Simulation summary

HSE06 on r2SCAN geometries predicts that an O atom (bonded to 1 Ga and 2 Zn; 1.85 Å from the defect) at interstitial H (charge +1; as a hydroxyl; nearest metals Ga at 2.3 Å, Ga at 2.4 Å, Zn at 2.6 Å, Zn at 2.6 Å and Ga at 2.9 Å) in amorphous-phase InGaZnO4 (remark: such values missed their lab check; a learned potential made the glass) has a ¹⁷O quadrupole coupling C_Q (eQV_zz/h) of -4.90 MHz.